[r²SCAN+rVV10] RbZnScBr6 (rubidium zinc scandium bromide) in P312: energy separation between the two highest valence bands = 0.00 eV